TaNbRu2Co2Pt2 (Pmmm), 1 + 1 superlattice
functional: HSE06
density of states within about 0.4 eV of the Fermi level: 0.317 states/eV per atom

3C-silicon carbide
functional: G0W0+BSE
refractive index at 589 nm with excitons: 2.662
expt.: refractive index = 2.66 (beta, at 568 nm)